When Re2C in P63/mmc, #194 is calculated with DFT-r2SCAN, the intensity reflection coefficient at 450 nm is 54 %, the intensity reflection coefficient at 550 nm is 48 %, the intensity reflection coefficient at 633 nm is 46 % and the intensity reflection coefficient at 650 nm is 46 %.